Crystal; Space group; Functional; ΔEf [eV/atom]; measured
trigonal Al2HfNd; P-3m1, no. 164; DFT (r2SCAN); -0.4; -
monoclinic TaCuF8; P2_1/m, no. 11; r2SCAN+rVV10; -2.7; -
Co3Se4; C2/c; DFT (r2SCAN); -0.3; Co0.75Se (alloy, γ): formation enthalpy = -54.5 kJ/mol (298.15 K, recalculated from 700 K with estimated heat capacity, electrochemical cell EMF)
epsilon-titanium monoxide; -; DFT (r2SCAN); -2.8; TiO (phase not stated): formation enthalpy = -542.7 kJ/mol (298.15 K)
Y6MnTe2; P-62m; DFT (r2SCAN); -0.7; -
tetragonal SnCoSc; P4/nmm, no. 129; DFT (r2SCAN); -0.5; -
trigonal PtSi2P4; P-3, no. 147; r2SCAN+rVV10; -0.4; -
rhombohedral In2HgTe4; R-3m, no. 166; optB86b-vdW; -0.1; -
MnBe3; Pm-3m; DFT (r2SCAN); -0.1; -
triclinic ZrPd2BiS6; P-1, no. 2; r2SCAN+rVV10; -0.8; -
Co2Ru5; C2/m; DFT (r2SCAN); 0.0; -
monoclinic CPN3; P2_1, no. 4; r2SCAN+rVV10; 0.0; -
monoclinic SnCu3O5; P2_1, no. 4; r2SCAN+rVV10; -1.1; -
trigonal Ni5Hf2N; P-3, no. 147; DFT (r2SCAN); -0.5; -
monoclinic molybdenum triselenide; P2_1, no. 4; r2SCAN+rVV10; -0.5; -
CrGa4Ge; Pnnm; DFT (r2SCAN); 0.0; -
Cu5FeSc2Ga3AlO13; P3m1; r2SCAN+U; -2.1; -
BeB12N2; R-3m; DFT (r2SCAN); -0.5; -
orthorhombic Sc2Si2N4Se; Amm2, no. 38; r2SCAN+rVV10; -1.6; -
tetragonal vanadium dioxide; I-4, no. 82; r2SCAN+U; -2.3; V2O4 (P21/c): formation enthalpy = -342 kcal/mol (298 K)
high-temperature barium metasilicate; -; DFT (r2SCAN); -3.2; formation enthalpy = -1623.6 kJ/mol (298 K)
trigonal CrPdSe3; P-3, no. 147; r2SCAN+rVV10; -0.5; -
monoclinic Rb12GaGe4VS18; Cm, no. 8; r2SCAN+rVV10; -1.2; -
orthorhombic Li2PO3F; Pnma, no. 62; hybrid DFT (HSE06); -2.5; -